Computed values

Q: What does r2SCAN + spin-orbit coupling give for C14H10N4 (space group P21/c)?
A: The valence spin splitting is 0.00 meV, the valence spin splitting coefficient α is 0.00 eV Å, the conduction spin splitting is 0.00 meV and the conduction spin splitting coefficient α is 0.00 eV Å.

Q: What does r2SCAN + spin-orbit coupling give for WPtSrO₆ (space group P312)?
A: The valence spin splitting is 410 meV and the conduction spin splitting is 140 meV.